Computed values

Within GGA-PBEsol, dolomite CaMgC2O6 (space group #148) (at 3 GPa) is found to have a wavenumber of the lowest-lying optical phonon at the Brillouin zone centre (negative if imaginary) of 143.6 cm⁻¹, a direction-averaged lattice contribution to the thermal conductivity at 300 K of 7.441 W/mK, a lattice thermal conductivity κ_⊥ (normal to c) at 300 K of 7.920 W/mK, a c-axis κ_lat at 300 K of 6.482 W/mK and a directionally averaged lattice thermal conductivity at 300 K without isotope scattering of 7.484 W/mK. Experimentally, CaMgC2O6 (dolomite, R-3) at ambient pressure has a thermal conductivity of 5.5 W/(m K), a thermal conductivity of 4.7 W/(m K) (single crystal, in the basal plane, 298 K) and a thermal conductivity of 4.3 W/(m K) (single crystal, along c, 298 K).